DFT results

| Crystal | Case | Functional | Remark | Result |
|---|---|---|---|---|
| amorphous indium-gallium oxide (3:1 In:Ga) | In atom (bonded to 7 O; to 6 O without the defect; 3.76 Å from the defect) at an O vacancy (charge 0; the missing O was bonded to 2 In and 2 Ga; nearest metals Ga at 1.5 Å, Ga at 1.7 Å, In at 2.5 Å, In at 2.7 Å and In at 3.6 Å) | LAK on r2SCAN geometries | such values missed their lab check, which had only other elements; a learned potential made the glass | ¹¹⁵In nuclear quadrupole coupling constant (C_Q) 158 MHz |
| the aqueous cleavage of the Si-O bond of Si(CF3)(OH)2-OSiH3 (a cluster model of a low-k film or a silane's monolayer) by water | 3 further explicit waters, in pure water, associative path | ωB97M-V/C-PCM//B3LYP-D4 | this method missed its lab check | Δ‡G at 25 °C (greatest increase from the reactants or any preceding local minimum) 50.7 kJ/mol; log10 of the pseudo-first-order Eyring rate constant per bond in s⁻¹ at 25 °C in pure water 3.9 |